With HSE06 on r²SCAN+rVV10 geometries, we obtain for layered hexagonal (held flat) Al0.67Sc0.33N with P on 4.17% of the anion sites (stress-free, one quasi-random Al32Sc16P2N46 cell) (remark: not checked against measurements) a highest filled level relative to the wurtzite phase's (aligned at the anions) of 0.53 eV and a lowest empty level relative to the wurtzite phase's (aligned at the anions) of -0.27 eV.